First-principles data

At the r2SCAN level, ZrIr$_2$In [P4/mmm] shows a density ρ of 14.30 g/cm3, an avg. NN distance r$_{NN}$ of 2.835 Å, a lattice parameter a of 4.325 Å, a c-axis length of 3.665 Å and a mean In-site bond distance (CN = 12) of 2.909 Å.
According to HSE06, Sc$_2$RuCo [Fm-3m] has an average DOS within approximately ±0.2 eV of the Fermi level of 0.418 states/eV per atom and an avg. Fermi velocity v$_F$ of 7.846 10⁵ m/s.
According to mBJ, HgMg$_2$S$_2$Se [R3m] has a calculated E$_g$ of 1.64 eV.
At the LDA level, Ti$_4$Zr$_4$Bi$_3$Sb [Amm2] (remark: doubtful: it includes the strain energy of another functional's geometry) shows a TiZrBi–TiZrSb mixing energy (I4/mmm endmembers as reference) of 2.112 meV per atom.